Calculated properties

Compound & Space group & Case & observed & Theory & Result \\
\hline
CaReH$_8$ & Amm2 & - & - & a learned potential, which relaxed it where DFT didn't & relaxed volume (MLIP only) 8.54 Å³/atom; formation energy of the structure optimised solely with a machine-learnt potential -0.079 eV atom⁻¹; distance to the convex hull for the structure optimised solely with a machine-learnt potential 127 meV/atom \\
Ca$_3$Lu(BO$_3$)$_3$ & Ama2 & - & - & DFT (r2SCAN) & volume 12 Å³/atom \\
simmonsite (Na$_2$LiAlF$_6$) & - & - & - & PBE0 & calculated energy gap 10.6 eV \\
barium disulfide & I4/mcm & - & BaS2 (YbS2 type, C2/c): density 3.84 g/cm³ (single crystal, X-ray density, X-ray diffraction) & r2SCAN+D3 & density 4.09 g/cm3; formation energy ΔE$_{cp}$ relative to the most competing phases 24 meV/atom \\
RbZnAs & P63/mmc & - & - & r2SCAN+rVV10 with independent particles and r2SCAN+rVV10's gap & high-frequency dielectric constant ε$_∞$ in the independent-particle approximation 8.65; variation of the optical absorption onset with polarisation 1.64 eV \\
YPt$_3$P & P4mm & - & - & DFT (r2SCAN) & density 13.44 g/cm3; formation energy ΔE$_{cp}$ relative to the most competing phases -15 meV/atom; DOS at the Fermi level 0.40 per eV per atom \\
SrMgSbH & P3m1 & temperature: 600, doping: 20 & - & DFT (r2SCAN) & conductivity effective mass at an electron concentration of 10²⁰ cm⁻³ and 600 K 0.35 m_e; Fermi surface complexity factor at 600 K for an electron concentration of 10²⁰ cm⁻³ 7.1; (S²σ)_max for electron doping along the highest-PF axis (CRTA, τ = 10 fs, T = 600 K) 71.9 μW/(cm K²); transport effective mass of holes for p = 10²⁰ cm⁻³ at 600 K 0.69 m_e; complexity factor (p-type, 10²⁰ carriers/cm³, 600 K) 1.3; peak thermoelectric power factor (PF) for holes along the most favourable axis at 600 K with a constant relaxation time of 10 fs 23.8 μW/(cm K²) \\
Na2Sr2Tl & I4/mmm & - & - & DFT-PBEsol & net magnetic moment μ 0.0 μB per atom \\
corderoite (Hg$_3$S$_2$Cl$_2$) & - & - & - & r2SCAN+rVV10 & enthalpy of formation -0.6 eV atom⁻¹ \\
Nb2TcB2 & P4/mbm, No. 127 & - & - & linear response in PBEsol & λ$_{ep}$ 0.50 \\
Li2PtP & R-3m & - & - & DFT (r2SCAN) & density 6.81 g/cm3; formation energy ΔE$_{cp}$ relative to the most competing phases -26 meV/atom; DOS at the Fermi level 0.29 per eV per atom \\
CaThSbAs & R3m & - & - & hybrid DFT (HSE06) & enthalpy of formation -1.3 eV atom⁻¹ \\
CsBaLaF6 & I4mm & - & - & DFT (r2SCAN) & volume 20 Å³/atom \\
NaPa$_3$O$_8$ & Pm$\bar{3}$m & - & - & r2SCAN+rVV10 & lowest zone-center optical phonon frequency 114 cm⁻¹; highest Γ-point phonon frequency including LO–TO splitting 674 cm⁻¹ \\
MoFeP$_2$ & P6$_3$/mmc & - & - & DFT (r2SCAN) & enthalpy of formation -0.5 eV atom⁻¹ \\
potassium hexaiodotellurate & P2$_1$/c & - & - & r2SCAN+rVV10 & volume 41 Å³/atom \\
BaMg$_2$Ag$_4$Si$_2$ & P4/mmm & - & - & DFT (r2SCAN) & net magnetic moment μ 0.0 μB per atom \\
spinel cadmium aluminate & - & - & - & a calculation of effective masses (r2SCAN on HSE06's structure, without spin-orbit coupling) & average hole effective mass 1.53 m_e; electron density-of-states effective mass 0.34 m_e; smallest principal value of the conduction-band effective mass tensor 0.35 m_e; largest principal value of the conduction-band effective mass tensor 0.35 m_e; splitting between the lowest and next conduction bands at the conduction band minimum 4.28 eV; hole DOS mass 7.73 m_e \\
BaAl$_2$Se$_4$ & Cccm & gap: G0W0, wavelength: 230, thickness: 500 & - & G0W0 from r2SCAN & one-shot GW gap E$_g$ to which the spectrum is adjusted 4.81 eV; calculated fundamental band gap from G₀W₀ 4.81 eV \\
KNaTa$_2$S$_4$ & P$\bar{3}$m1 & - & - & DFT (r2SCAN) & density 6.11 g/cm3; formation energy ΔE$_{cp}$ relative to the most competing phases 26 meV/atom; cohesive energy (E$_{coh}$) 5.06 eV atom⁻¹ \\
LiNb$_2$B$_2$ & P4/mbm & - & - & DFT (r2SCAN) & density 6.20 g/cm3; formation energy ΔE$_{cp}$ relative to the most competing phases 248 meV/atom; cohesive energy (E$_{coh}$) 5.80 eV atom⁻¹; DOS at the Fermi level 0.41 per eV per atom \\
Ca$_7$ZnTi$_8$O$_{24}$ & R3 & - & - & DFT (r2SCAN) & enthalpy of formation -3.3 eV atom⁻¹ \\
CaHgSn & P6$_3$mc & temperature: 300, doping: 20 & - & scattering in proportion to the density of states in r2SCAN with spin-orbit coupling & thermopower at room temperature for electron doping of 10²⁰ cm⁻³ in the DOS scattering model 18 uV/K; Seebeck coefficient α at room temperature for 10²⁰ cm⁻³ hole doping with relaxation time τ ∝ 1/DOS 31 uV/K \\
Sr$_4$Al$_6$O$_{12}$Te sodalite & - & - & - & DFT (r2SCAN) & density 3.33 g/cm3; formation energy ΔE$_{cp}$ relative to the most competing phases -14 meV/atom; cohesive energy (E$_{coh}$) 6.06 eV atom⁻¹ \\